compound  space group  functional  plasma frequency [eV]  rms Fermi velocity [×10⁵ m/s]  resistivity times mean free path [×10⁻¹⁶ Ω m²]  lowest plasma frequency [eV]  highest plasma frequency [eV]  resistivity times mean free path along best axis [×10⁻¹⁶ Ω m²]
Ni7Pt5  C2/m  DFT-r2SCAN  5.19  4.05  9.39  4.11  6.38  6.16